| crystal | space group | system | method | E_vac − E_VBM [eV] |
|---|---|---|---|---|
| Ba2MgO3 | C2/c | (001) surface, 12.5 Å film | WC | 3.57 |
| Y4ScAs5(100) slab | I4/m | 9.0-Å-thick slab | DFT-HSE06 | 4.29 |